First-principles data

rhombohedral NbTiC2(11-20) surface (space group R-3m), d_slab = 7.7 Å by PBE (remark: doubtful: it includes the strain energy of another functional's geometry) => specific surface energy 3.32 J m-2
trigonal GaIn5P6(10-10) surface (space group P31m), d_slab = 18.7 Å by PBE => IP 5.12 eV
hexagonal Sn2CGe(10-10) surface (space group P63mc), d_slab = 10.1 Å by PBE => calculated bandgap energy 0.00 eV
orthorhombic GaLiS2 (space group Pna21), neutral Li_S (site 1 of 2), 32 atoms/cell by r2SCAN => net spin magnetisation per cell 0.998 μ_B, maximum spin magnetic moment on a single atom 0.195 μ_B
NaTaO3 (space group R3c) by PBE => density ρ 6.845 g cm⁻³, avg. NN distance r_NN 2.063 Å, a-axis lattice constant 5.550 Å, cell parameter along the c axis 13.74 Å, mean Na–neighbor distance (6 nearest neighbors) 2.580 Å; vs observed: NaTaO3 (Pnma): density = 7.127 g/cm³ (single crystal)
Li11Mg (space group P-6m2), neutral B interstitial, 48-atom cell, Li-rich by PBEsol => E_form 1.67 eV
monoclinic MoSnO5 (space group P21/m), freestanding sheet, thickness 1 layer by rev-vdW-DF2 => avg. NN distance r_NN 1.876 Å, height difference Δz between the highest and lowest atoms 7.567 Å, a-axis lattice constant 3.888 Å, lattice constant b 6.466 Å
tetragonal SiO2(110) surface (space group I-4), d_slab = 18.8 Å by PBE+D3 => conduction band minimum below the vacuum level 4.23 eV; vs observed: SiO2 (phase not stated): electron affinity = 0.9 eV
rhombohedral AlGaSb2(11-20) surface (space group R3m), d_slab = 6.6 Å by HSE06@PBE => conduction band minimum below the vacuum level 4.46 eV
Cd2Hg2S3Se (space group R3m), In substituting for Hg (next to 3 S and 1 Se), 1 in 8 by PBE => a-axis lattice constant 4.279 Å, cell parameter along the c axis 41.74 Å, average bond length at the dopant site (4 nearest neighbors) 2.583 Å, relative change in volume per atom 0.776 %
B20 CrSi(001) surface, d_slab = 11.4 Å by PBEsol (remark: doubtful) => density of states within about 0.2 eV of the Fermi energy 1.023 states/eV per atom
rhombohedral Ga2In3P4As(11-20) surface (space group R3m), d_slab = 4.1 Å by PBE => specific surface energy 0.41 J m-2
Al5Cu, (001) thin film, approximately 13 Å thick, {111} in cubic notation, with gallium replacing the outermost aluminum by LDA => WF 4.47 eV
B2O3 (space group R-3c) by r2SCAN+rVV10 => a-axis lattice constant 4.359 Å, cell parameter along the c axis 17.50 Å, density ρ 2.408 g cm⁻³, avg. NN distance r_NN 1.368 Å, average layer-to-layer distance 2.917 Å; vs observed: B2O3 (amorphous, vitreous): density = 1.8766 g/cm³ (273 K)
orthorhombic Mo2WNbS8 (space group Pmm2), neutral W_Mo (site 2 of 2), 24 atoms/cell by PBE+D3(BJ) => density of states within about 0.4 eV of the Fermi energy 0.233 states/eV per atom
monoclinic Ta2LuYO8 (space group P2), neutral Li_i, 24-atom supercell, elemental reference states by MACE-MPA-0+D3(BJ) (machine-learned potential) => E_form 0.01 eV
trigonal ZnMgO2(11-20) surface (space group P3m1), d_slab = 4.9 Å by HSE06@PBE => calculated bandgap energy 3.98 eV; vs observed: Mg0.5Zn0.5O (alloy): band gap = 4.5 eV (film)
TaAl (space group R-3m), (10-10) surface, 6.7 Å film by PBE => specific surface energy 1.87 J m-2
NaCl-type SnSe(001) surface, d_slab = 9.1 Å by HSE06 => calculated bandgap energy 0.69 eV; vs observed: bulk SnSe (orthorhombic distorted rocksalt): band gap = 0.9 eV
rhombohedral CdSiP2(11-20) surface (space group R3m), d_slab = 7.8 Å by PBEsol => specific surface energy 0.36 J m-2
hexagonal Mo3NaSe3(0001) surface (space group P63/m), d_slab = 8.9 Å by PW91 => conduction band minimum below the vacuum level 4.25 eV
monoclinic AlCoLi2O4 (space group C2/m) by PBEsol => V/N 8.0 A^3/atom
orthorhombic Al4NiIr2Ru (space group Pmmm) by PET-OMat-S (machine-learned potential) => G_H 115.0 GPa, Hill-averaged Young's modulus 289.6 GPa, highest Γ-point phonon frequency of the simulation cell 435.6 cm⁻¹, VRH Poisson's ratio 0.259, aggregate compressional wave velocity V_P 5.883 km/s, transverse elastic wave velocity in the polycrystal 3.355 km/s
monoclinic Al2GaInZn2O8 (space group C2/m) by PBEsol => V/N 10.5 A^3/atom
tetragonal NiRhAs (space group P4/nmm) by LDA => density of states within about 0.4 eV of the Fermi energy 0.249 states/eV per atom
GaAlNP (space group P3m1), Pb substituting for Ga, 1 in 9 by LDA (remark: doubtful: it includes the strain energy of another functional's geometry) => substitutional energy 1.41 eV
CdMgSSe (space group P3m1), (11-20) surface, 4.2 Å film by PBEsol => specific surface energy 0.38 J m-2
rhombohedral AlCu2Ag2(11-20) surface (space group R3m), d_slab = 8.4 Å by PBE (remark: doubtful) => density of states within about 0.2 eV of the Fermi energy 0.348 states/eV per atom
HfTi3C2N2 (space group Pmm2), neutral C vacancy (next to 6 Ti), 32-atom cell, from the pure elements by PBEsol => E_form 1.23 eV
trigonal Al3Cu2 (space group P-3m1), neutral C_i, in the aluminum-rich limit, using a cell of 30 atoms by RPBE (remark: doubtful: it includes the strain energy of another functional's geometry) => E_form 2.24 eV
rhombohedral Ta4Sn3CaO14 (space group R-3m) by LDA (remark: doubtful: it includes the strain energy of another functional's geometry) => ΔE_mix vs. Fd-3m Ca2Ta2O7 and Fd-3m Sn2Ta2O7 -3.777 meV per atom
orthorhombic Nb3TaAsP3 (space group Pmm2) by PBEsol => density of states within about 0.4 eV of the Fermi energy 0.238 states/eV per atom